Computed values

r2SCAN+rVV10 run on CaCl5InTl2 (Cmc21) finished: calculated direct band gap = 2.88 eV, calculated fundamental gap including spin–orbit effects = 2.80 eV
r²SCAN run on Fe6Si5V (Immm) finished: partial DOS of V 3d states at EF per eV and V atom = 0.23, partial DOS of Fe 3d states at EF per eV and Fe atom = 0.20, partial DOS of Si 3p states at EF per eV and Si atom = 0.027